[PBEsol] CuAsSe4 (C2/c, No. 15): mean density of states in a window of roughly ±0.4 eV centred on E_F = 0.272 states/eV per atom, relative energy E_rel (reference: C2/m structure) = 95.70 meV/atom
[N12] Ba2IrAuIn4 (Amm2, No. 38): mean density of states in a window of roughly ±0.2 eV centred on E_F = 0.544 states/eV per atom
[rigid-ion Morse (force field)] Mg2Sc2O5 (P6_3/mmc, No. 194), -1.5% uniaxial strain along [1-100]: cell volume per atom = 12.5 Å³/atom
[LDA] C2As2F12N2Te4 (P2_1/c, No. 14), at 8 GPa: effective mass of electrons = 0.63 m_0
[r2SCAN] AgGa4AlSe8 (P-42m): enthalpy of formation = -0.70 eV/atom
[PBEsol+DMFT] Y5Ti3N8 (R-3m, No. 166), -1.6% uniaxial strain along [1-100]: maximum long-time d-shell magnetic moment in the paramagnetic phase = 0.083 μ_B, maximum instantaneous local moment of a d shell = 1.362 μ_B, quasi-particle mass in units of the bare band mass = 1.120
[TASK] Ni6SiGe (R-3m, No. 166): mean density of states in a window of roughly ±0.4 eV centred on E_F = 0.643 states/eV per atom
[vdW-DF2] RuIr2Co2 (P-3m1, No. 164), spins parallel: cell volume per atom = 14.2 Å³/atom